| crystal | space group | case | method | magnetic moment of Co [μB] |
|---|---|---|---|---|
| TiSi | Pnma | Co substituting for Si (CoSi) | PBEsol on r²SCAN geometries | 0 |